Calculated properties

| compound | method | elastic constant C44 [GPa] | Poisson's ratio (Hill average) |
|---|---|---|---|
| C11b HfPd$_2$ | PET-OMat-S (machine-learned potential) | 56.55 | 0.370 |